Simulation summary

compound  space group  system  method  result
Ga2TeS  P-3m1  -  rVV10  volume 26.9 Å³ per atom
ScAlN2  P3m1  -1.6% biaxial strain in the (0001) plane  HSE06  calculated smallest direct gap 4.199 eV
Sn2GeSi5  Cmm2  -  HSE06  volume 23.7 Å³ per atom
Rh3Pt  Pm-3m  -  PBEsol  electron-phonon coupling constant λ 0.394; electrons' mean free path at 300 K 6.856 nm